amorphous InGaZnO4 quenched at 270 K/ps, O atom (bonded to 1 In, 1 Ga and 2 Zn; 2.87 Å from the defect) at interstitial H (charge +1; as a hydroxyl; nearest metals Zn at 2.5 Å, Ga at 2.6 Å, In at 2.6 Å, Zn at 2.9 Å and In at 3.1 Å) | HSE06 on r2SCAN geometries (remark: such values missed their lab check; a learned potential made the glass) | ¹⁷O C_Q: 2.64 MHz
non-crystalline In–Ga–Zn oxide with [In]:[Ga]:[Zn] = 4:2:3, O atom (bonded to 1 Ga and 2 Zn; to 1 Ga and 3 Zn without the defect; 3.10 Å from the defect) at an O vacancy holding one H (charge +1; as H on metal; the missing O was bonded to 1 In, 1 Ga and 1 Zn; nearest metals Ga at 2.0 Å, Zn at 2.0 Å, In at 2.2 Å, In at 3.2 Å and In at 3.3 Å) | HSE06 on r2SCAN geometries (remark: such values missed their lab check; a learned potential made the glass; includes a lasting rearrangement of the glass) | ¹⁷O C_Q: 4.69 MHz